{"compound": "Br adsorbed on free-standing single-layer h-BN", "method": "rev-vdW-DF2", "lowest-energy charge state for a mid-gap Fermi level [e]": -1}
{"compound": "aqueous conversion of [Fe(C6H4NO2)(H2O)4]²⁺ (octahedral, sextet, ligand bound by 1 carboxyl O and 1 ring N) to [Fe(C6H5NO2)(OH)(H2O)4]²⁺ (octahedral, sextet, ligand bound by 1 carboxyl O, protonated at ring N)", "system": "balanced by liquid water; ligand, in any protonation state: picolinate", "method": "r2SCAN-D4/SMD//B3LYP-D4 with no outer waters", "remark": "not checked against measurements", "standard free energy change ΔG° at 25 °C [kJ mol⁻¹]": -1.9}
{"compound": "the Σ87 (11 -7 2)[11-2] symmetric tilt grain boundary in bcc Ta", "method": "PBEsol", "remark": "the same calculation in r2SCAN missed its lab check; may depend on the cell's size", "γGB [J/m^2]": 1.555}
{"compound": "pyridine adsorbed on bare wurtzite ZnO(10-10)", "system": "adsorbed as the whole molecule, 0.75 per square nanometre", "method": "r2SCAN+rVV10", "sum of the net atomic Bader charges over the adsorbate [e]": 0.11, "change in vacuum level on adsorption [eV]": -1.16}
{"compound": "beta-N₄Si₃", "system": "Taᵢ", "method": "HSE06", "remark": "a lower state may be missing; spin-orbit coupling matters here, and is left out; less sure for a partly filled d or f shell; the host's gap may be too narrow; this method missed its lab check", "(+3/+2) defect level above the top of the valence band [eV]": 0.65, "(+3/+2) defect level below the bottom of the conduction band [eV]": 5.11, "(+2/+1) defect level above the top of the valence band [eV]": 3.13, "(+2/+1) defect level below the bottom of the conduction band [eV]": 2.64, "(+1/0) defect level above the top of the valence band [eV]": 3.73, "(+1/0) defect level below the bottom of the conduction band [eV]": 2.04}
{"compound": "TiN (titanium nitride)", "space_group": "Fm3̄m", "system": "random distribution of nitrogen vacancies, 2.9 defects per 100 lattice sites, i.e. 6% of the N sublattice", "method": "PBEsol", "density of states at the Fermi level [states/(eV atom)]": 0.39}
{"compound": "AsH₃ on an initially clean (111) surface of Cu₂O", "system": "adsorbed as the whole molecule, 0.81 per square nanometre", "method": "rev-vdW-DF2//r2SCAN+rVV10", "remark": "not checked against measurements; distant slab atoms move, so it may depend on the cell's size; the surface is metastable, as it has a lower form", "adsorbate binding energy Eb (more negative = stronger binding) [eV]": -1.17}
{"compound": "heterostructure of GaSe-type monolayer AlS on polar monolayer α-In₂Se₃", "system": "2×2 on √3×√3 cells, rotated by 30°, the polar layer strained to fit, as the polar layer's dipole switches from away from GaSe-type AlS to toward it", "method": "optB86b-vdW", "remark": "not checked against measurements", "energy difference per unit area (final minus initial) [meV/Å^2]": 0.51, "shift of the electrostatic potential in the vacuum above relative to that in the vacuum below [V]": 2.213, "change in the conduction band offset (GaSe-type AlS's edge minus the polar layer's) [eV]": -1.056, "change in the mean electrostatic potential at GaSe-type AlS's atoms relative to the polar layer's [V]": 1.075}
{"compound": "*CHCHCHCC + *O → *CCHCHCC + *OH on Ru(101̄1)", "method": "harmonic transition-state theory on r2SCAN+rVV10//rev-vdW-DF2", "remark": "the same calculation in rev-vdW-DF2 missed its lab check on barriers", "log10 of the forward rate constant in s⁻¹ at 200 °C, per site at unit coverages": 0.9, "log10 of the forward rate constant in s⁻¹ at 300 °C, per site at unit coverages": 3.1, "log10 of the forward rate constant in s⁻¹ at 400 °C, per site at unit coverages": 4.5, "log10 of the site-normalized backward rate constant in s⁻¹ at unit coverages, 300 °C": 4.7}
{"compound": "aqueous [Ga(OH)(H2O)5]²⁺", "system": "octahedral, singlet", "method": "B3LYP-D4/C-PCM with 12 explicit outer waters", "remark": "a structure keeps a stray imaginary mode", "mean Ga–OH bond distance [Å]": 1.910, "d_avg(Ga–OH₂) [Å]": 2.029, "mean count of donated hydrogen bonds to outer-sphere water": 10, "mean number of H-bonds accepted by the solute from the outer waters": 4}
{"compound": "a-GaZnO (Ga:Zn = 1:1)", "system": "Ga atom (neighbours O at 1.85, 1.87 and 1.90 Å; nearest metal Zn at 2.98 Å; 1.88 Å from the defect) with the most spin in its sphere at an O vacancy (charge +1; the missing O was bonded to 3 Ga; nearest metals Ga at 1.9 Å, Ga at 2.3 Å, Zn at 2.8 Å, Ga at 3.0 Å and Zn at 3.4 Å)", "method": "r2SCAN", "remark": "a learned potential made the glass; this form is never the stable one in HSE06", "l = 0 component of the spin population in the atom's PAW augmentation sphere [electrons]": 0.143, "on-site p spin magnetisation within the PAW radius [electrons]": 0.117, "d spin density integrated over the atom's PAW sphere [electrons]": 0.003}
{"compound": "amorphous Al₂O₃ surface bearing 7.2 OH groups per nm²", "system": "H2 adsorbed on a full inhibitor layer of hexamethyldisilazane (bound by SiMe3(NHSiMe3) + H* → SiC3H9* + SiC3H11N; 2.7 per nm²), simulation cell cross-section 1.11 nm²", "method": "optB88-vdW//r2SCAN+rVV10", "remark": "r2SCAN+rVV10 missed its lab check on layers' densities and losses; one patch of a glass that a learned potential made; the slab has a lower form", "energy of molecular adsorption, with negative values meaning bound [eV]": -0.08}
{"compound": "loss of Br⁻ from SbClBr on gas-phase electron attachment to leave neutral SbCl", "method": "CCSD(T)//ωB97X-D3(BJ)", "remark": "not checked against measurements", "thermochemical onset at 0 K [eV]": -0.66}
{"compound": "the gas-phase dissociation GeH3(iPr) → GeH2(iPr) + H", "method": "CCSD(T)//ωB97X-D3(BJ)", "remark": "not checked against measurements", "BDE at 0 K [eV]": 3.62}
{"compound": "one Ag atom on suspended single-layer 1H-MoS₂ containing one Mo vacancy", "method": "HSE06+rVV10 on r2SCAN+rVV10 geometries", "remark": "not checked against measurements; leaving the opening costs more", "energy barrier for passing through the monolayer from the landing site [eV]": 0.02}
{"compound": "wurtzite AlN with 16.7% Zn and 16.7% Ti on the cation sublattice", "system": "(0001) layer biaxially strained by -1%, one Al₃₂Zn₈Ti₈N₄₈ quasirandom cell, no configurational averaging", "method": "r2SCAN", "remark": "not checked against measurements", "lattice parameter a [Å]": 3.136, "c [Å]": 5.078}
{"compound": "monoclinic O₂Zr", "system": "As_Zr, charge -2, spin 1/2, about C1 symmetry, nucleus: O with 3 Zr at 2.06 to 2.16 Å, 2.97 Å from the atom with the most spin", "method": "HSE06", "remark": "this charge is never the stable one", "Fermi contact hyperfine coupling a_iso of ¹⁷O [MHz]": -12.5, "b(¹⁷O) in A∥ = a + 2b [MHz]": -1.78, "nuclear quadrupole coupling constant of ¹⁷O [MHz]": 0.92, "asymmetry parameter η": 0.29, "N↑ − N↓ in the atom's Voronoi cell [electrons]": 0.020, "local s-channel spin population (PAW-sphere projection) [electrons]": 0.001}
{"compound": "hydrogen interstitial defect in amorphous In-Ga-Zn oxide of metal composition In:Ga:Zn = 2:3:1", "system": "174-atom cell, configuration 1", "method": "HSE06", "remark": "a learned potential made the glass; not checked against measurements; the RPA puts such levels lower in energy", "charge transition level ε(+1/-1) below the CBM using the lowest-energy site of each charge state (-1 state restricted to the hydride) [eV]": -0.87, "Ec − E(+1/-1), lowest-energy site for each charge state [eV]": -0.66}
{"compound": "m-HfO₂", "system": "Fᵢ-Hᵢ associate, charge +1, C1 symmetry, local vibrational mode: the 2nd highest of 3, a bend or wag of H across its bond to O", "method": "RPBE at r2SCAN's lattice", "mode frequency (harmonic) [cm⁻¹]": 888}
{"compound": "the gas-phase reaction Hf(CH3)2Cp2 + Si(OH)(CH3)(OSiH3)2 → Hf(OSi(CH3)(OSiH3)2)(CH3)2Cp + CpH", "system": "second reactant: a molecular model of a silanol beside a methyl; surface modeled: a low-k organosilicate", "method": "transition-state theory with Eckart tunneling on PW6B95-D3(BJ)//ωB97X-D3(BJ)", "remark": "not checked against measurements; part of the path wasn't followed, so the barrier may be higher", "log10(k∞/cm³ molecule⁻¹ s⁻¹) at 100 °C": -25.4, "log10(k∞/cm³ molecule⁻¹ s⁻¹) at 200 °C": -23.8, "log10(k∞/cm³ molecule⁻¹ s⁻¹) at 300 °C": -22.6, "log10(k∞/cm³ molecule⁻¹ s⁻¹) at 400 °C": -21.8}
{"compound": "gaseous Hthd", "system": "name: 2,2,6,6-tetramethyl-3,5-heptanedione (enol)", "method": "ωB97M-V//ωB97X-D3(BJ)", "remark": "more diffuse functions might bind the anion more; the ion is at best metastable", "C 2p character of the added electron's orbital in the geometry-optimised anion [%]": 70, "O 2p character of the added electron's orbital in the geometry-optimised anion [%]": 24, "r_rms of the extra electron's orbital in the relaxed anion [Å]": 2.1}
{"compound": "amorphous In-Ga-Zn oxide (In:Ga:Zn = 1:3:2)", "system": "Ga atom (neighbours O at 1.84, 1.89, 2.03 and 2.13 Å; H at 1.62 Å; nearest metal Zn at 2.83 Å; 1.62 Å from the defect) at an O vacancy holding one H (charge +1; as H on metal; the missing O was bonded to 3 Ga and 1 Zn; nearest metals Ga at 1.8 Å, Ga at 2.2 Å, Ga at 2.3 Å, Zn at 2.3 Å and Ga at 2.9 Å)", "method": "LAK on r2SCAN geometries", "remark": "such values missed their lab check; a learned potential made the glass; the sign means little, as η is near 1", "gallium-71 quadrupolar coupling C_Q [MHz]": 21.3, "electric field gradient asymmetry parameter": 0.92}
{"compound": "methyl-terminated amorphous SiO₂ with residual OH (2.8 Si-CH₃ and 1.4 OH per nm²), a model of SiOCH", "system": "reaction O-H* + Ru(EtCp)2 → O-Ru(EtCp)* + EtCpH (Ru(EtCp)2 = bis(ethylcyclopentadienyl)ruthenium) at a full inhibitor layer of 1,3-diisopropylimidazol-2-ylidene (bound by IiPr + H* → C9H17N2*; 0.7 per nm²), simulation cell cross-section 1.45 nm²", "method": "r2SCAN+rVV10", "remark": "not checked against measurements; one patch of a glass that a learned potential made; the slab may have a lower form", "TS energy relative to separated reactants [eV]": 2.07, "barrier height measured from the adsorbed state [eV]": 2.92, "change in transition-state energy on inhibition, inhibited minus uninhibited, most favourable site on each surface [eV]": 0.89, "ΔE_rxn (separated reactants → adsorbed products) [eV]": 1.32, "E(separated products) − E(separated reactants) [eV]": 2.73}
{"compound": "a-InGaZnO (In:Ga:Zn = 1:1:2)", "system": "O atom (bonded to 1 In, 1 Ga and 2 Zn; 3.80 Å from the defect) at interstitial H (charge +1; as a hydroxyl; nearest metals Zn at 2.3 Å, Ga at 2.4 Å, Ga at 2.7 Å, Zn at 2.9 Å and Zn at 3.1 Å)", "method": "r2SCAN", "remark": "not checked against measurements; a learned potential made the glass; includes a lasting rearrangement of the glass; without the cell's charged background, about 0.2 eV higher per unit of positive charge; with the core hole its sign may differ", "initial-state ΔBE(O 1s) vs. the O mean in the defect-free film [eV]": 0.28, "ΔEB(O 1s, initial state) with respect to the same site in the defect-free cell [eV]": 0.19}
{"compound": "amorphous Ga-Zn oxide (Ga:Zn = 2:1)", "system": "O atom (bonded to 2 Ga and 1 Zn; 2.90 Å from the defect) at an O vacancy (charge 0; the missing O was bonded to 3 Ga; nearest metals Ga at 1.4 Å, Ga at 1.6 Å, Ga at 2.3 Å, Zn at 3.2 Å and Ga at 3.3 Å)", "method": "LAK on r2SCAN geometries", "remark": "such values missed their lab check; a learned potential made the glass", "C_Q(¹⁷O) [MHz]": 5.43}
{"compound": "non-polar orthorhombic (Pbcn) HfO2 with Ti on 6.25% of the cation sites", "system": "clamped to the polar phase's (001) plane at -2% biaxial strain, in its own lowest orientation, one quasi-random Hf30Ti2O64 cell", "method": "LDA", "remark": "not checked against measurements", "short lattice constant of the pseudocubic cell [Å]": 4.859, "intermediate pseudo-cubic cell parameter [Å]": 5.067, "largest of the three pseudocubic cell lengths [Å]": 5.652}
{"compound": "aqueous conversion of [CoCl5(H2O)]²⁻ (octahedral, singlet) to [CoCl5(H2O)]²⁻ (octahedral, quintet)", "method": "LC-ωPBE-D3(BJ)/SMD//B3LYP-D4 with no outer waters", "remark": "not checked against measurements; a closed shell was kept, though an open one is lower; a species may have a lower form", "standard free energy change ΔG° at 25 °C [kJ mol⁻¹]": 13.7}
{"compound": "gaseous TiF(OH)", "system": "name: fluoro(hydroxo)titanium", "method": "ωB97M-V//ωB97X-D3(BJ)", "remark": "the singlet is spin-contaminated, so the true gap is probably about twice this", "singlet–triplet electronic energy gap (ES − ET) [eV]": 0.32}
{"compound": "Ti(NH₂)₃⁺ formation from gas-phase TiCl(NH₂)₃ (e⁻ + TiCl(NH₂)₃ → Ti(NH₂)₃⁺ + Cl + 2e⁻)", "method": "PBE0-D3(BJ)//ωB97X-D3(BJ)", "remark": "not checked against measurements", "thermochemical onset at 0 K [eV]": 10.83}
{"compound": "a free-standing (100) film of 6 cation layers cut from β (C2/m) Ga2O3", "system": "indexed on a 12.2 × 3.0 × 5.8 Å cell, 2×1 cell, with 2 × (O replaced by NH) on each face per 35 Å² cell", "method": "r2SCAN+rVV10", "remark": "not checked against measurements; sensitive to the arrangement of H; the k-mesh can miss a band edge", "VBM depth below the mean vacuum level of the two faces [eV]": 5.35, "electron affinity referenced to the mean vacuum level of the two surfaces [eV]": 2.73, "calculated bandgap (counting any surface states) [eV]": 2.62}
{"compound": "gaseous BMe2(NCO)⁺", "system": "doublet, cation of: (isocyanato)dimethylborane", "method": "ωB97X-D3(BJ)", "B–C distance (center to ligand) [Å]": 1.648, "B–N interatomic distance [Å]": 1.344, "θ_C-B-C [°]": 107, "smallest ∠(C–B–N) [°]": 126, "widest C–B–N angle [°]": 127}
{"compound": "gas-phase DEA pathway from Si(CF₃)₄ to the fragment anion CF₃⁻ and its neutral counterpart Si(CF₃)₃", "method": "ωB97M-V//ωB97X-D3(BJ)", "remark": "not checked against measurements", "thermochemical onset at 0 K [eV]": 1.81}